First-principles data

crystal	system	functional	remark	result
OH-terminated amorphous SiO₂ (4.1 OH nm⁻²)	reaction [CH3O3S]* + HfCp(NMe2)3 → NMe2* + [CH3O3S]Hf(C5H5)(NMe2)2 (HfCp(NMe2)3 = (cyclopentadienyl)tris(dimethylamido)hafnium) at a full inhibitor layer of methanesulfonic acid (bound by MeSO3H + OH* → CH3SO3* + H2O; 3.4 per nm²), less one molecule per cell,, 1.45 nm² surface unit cell, gas-phase pressure of 10 Pa	transition-state theory on HSE06-D3(BJ)//r2SCAN+rVV10	not checked against measurements; one patch of a glass that a learned potential made; the slab has a lower form; with estimated vibrations	lg(k/s⁻¹) for the reaction starting from the adsorbed state, 250 °C -0.3
Cl-covered Si(001)-2×1	reaction SiH3(g) + Cl* → SiH3Cl(g) (abstraction by a radical) at a surface Si atom, surface supercell of 2.36 nm²	HSE06-D3(BJ)//r2SCAN+rVV10 with a CCSD(T) cluster correction	not checked against measurements	ΔE_ads before reaction (negative if bound) -0.15 eV; E(separated products) − E(separated reactants) -0.54 eV; reaction energy from separated reactants to adsorbed products, before desorption -0.83 eV; energy needed to release the adsorbed product into the gas phase 0.29 eV
Ru(0001) (clean surface)	TiI4 adsorbed, 1.01 nm² surface unit cell, gas-phase pressure of 10 Pa	transition-state theory on r2SCAN+rVV10	-	common logarithm of the fraction of sites occupied by the intact molecule at equilibrium at 250 °C, disregarding reactions 0.0
am-InGaZnO₄	Ga atom (bonded to 4 O; 2.59 Å from the defect) at an O vacancy (charge +2; the missing O was bonded to 1 Ga and 2 Zn; nearest metals Zn at 2.0 Å, Zn at 2.0 Å, Ga at 2.6 Å, Ga at 2.9 Å and In at 3.7 Å)	r2SCAN meta-GGA	not checked against measurements; a learned potential made the glass; includes a lasting rearrangement of the glass; without the cell's charged background, about 0.2 eV higher per unit of positive charge; with the core hole its sign may differ	Ga 1s binding energy shift in the initial-state approximation, relative to the Ga mean in the pristine film -0.06 eV; initial-state chemical shift of the Ga 1s XPS binding energy from the same atom's defect-free value 0.30 eV